Formula & Method & Result \\
\hline
hexagonal Zn(0001) deposited on tetragonal PbTiO$_{3}$(210) & r2SCAN+rVV10 & shortest distance across 2.00 Å; interface dipole 0.41 eV \\
cubic TiN(100) deposited on cubic MgAl$_{2}$O$_{4}$(100) & r2SCAN+rVV10 & shortest distance across 1.85 Å \\
cubic ScAl$_{3}$(110) deposited on cubic BAs(110) & r2SCAN+rVV10 & shortest distance across 2.18 Å; interface dipole -1.40 eV \\
cubic Co$_{2}$MnSi(110) deposited on monoclinic Ga$_{2}$Se$_{3}$(010) & r2SCAN+rVV10 & shortest distance across 2.36 Å; interface dipole 0.45 eV \\
R-3m PdCoO2(01-12) on Pnma MoO3(100) & r2SCAN+rVV10 & shortest distance across 1.91 Å; interface dipole -1.68 eV \\
TiSi$_{2}$(010) (Cmcm) deposited on tetragonal TeO$_{2}$(100) & r2SCAN+rVV10 & shortest distance across 1.79 Å; interface dipole 0.48 eV \\
P-6m2 WN(10-10) on Pnnm FeAs2(101) & r2SCAN+rVV10 & shortest distance across 1.92 Å; interface dipole 0.65 eV \\
tetragonal YB$_{4}$(100) deposited on tetragonal PdSe(100) & r2SCAN+rVV10 & shortest distance across 2.00 Å; interface dipole -1.32 eV \\
rhombohedral Bi(0001) deposited on tetragonal TlSe(100) & r2SCAN+rVV10 & shortest distance across 3.00 Å; interface dipole -0.62 eV \\
cubic Fe(110) deposited on cubic AlP(110) & r2SCAN+rVV10 & shortest distance across 2.31 Å; interface dipole 0.60 eV \\
tetragonal Pt$_{3}$Ge(101) deposited on rhombohedral YOF(0001) & r2SCAN+rVV10 & shortest distance across 2.14 Å; interface dipole 0.79 eV \\
cubic TaIr$_{3}$(100) deposited on L-Mg$_{2}$NF(001) & r2SCAN+rVV10 & shortest distance across 2.10 Å; interface dipole 2.99 eV \\
rhombohedral LiRhO$_{2}$(10$\bar{1}$4) deposited on brownmillerite Ba$_{2}$In$_{2}$O$_{5}$(100) & r2SCAN+rVV10 & shortest distance across 1.92 Å \\
fcc Rh(110) deposited on orthorhombic InPO$_{4}$(112) & r2SCAN+rVV10 & shortest distance across 2.08 Å; interface dipole -1.63 eV \\
orthorhombic Ag$_{3}$Sn(001) deposited on SnSe(100) (Pnma) & r2SCAN+rVV10 & shortest distance across 2.86 Å; interface dipole 0.33 eV \\
Pm-3n Mo3Ge(110) on Immm RbO(001) & r2SCAN+rVV10 & shortest distance across 3.65 Å; interface dipole 2.62 eV \\
Fm-3m ScAs(100) on R-3m KPrS2(10-14) & r2SCAN+rVV10 & shortest distance across 2.80 Å; interface dipole 0.81 eV \\
cubic PbTiO$_{3}$(100) deposited on perovskite KMgH$_{3}$(100) & r2SCAN+rVV10 & shortest distance across 1.88 Å \\
trigonal Sc$_{2}$C(10$\bar{1}$0) deposited on trigonal SiO$_{2}$(10$\bar{1}$0) & r2SCAN+rVV10 & shortest distance across 1.80 Å \\
hexagonal Hf$_{2}$S(0001) deposited on corundum-type Mg$_{4}$Nb$_{2}$O$_{9}$(0001) & r2SCAN+rVV10 & shortest distance across 2.12 Å; interface dipole 2.47 eV \\
cubic Yb(110) deposited on tetragonal ZnGeP$_{2}$(110) & r2SCAN+rVV10 & shortest distance across 2.70 Å; interface dipole -1.77 eV \\
tetragonal Cr$_{5}$B$_{3}$(001) deposited on orthorhombic BaI$_{2}$(100) & r2SCAN+rVV10 & shortest distance across 2.64 Å; interface dipole 0.74 eV \\
fcc Rh(110) deposited on trigonal Te(10$\bar{1}$0) & r2SCAN+rVV10 & shortest distance across 2.50 Å; interface dipole 0.09 eV \\
fcc Ag(100) deposited on tetragonal SnO$_{2}$(110) & r2SCAN+rVV10 & shortest distance across 2.15 Å; interface dipole -1.73 eV \\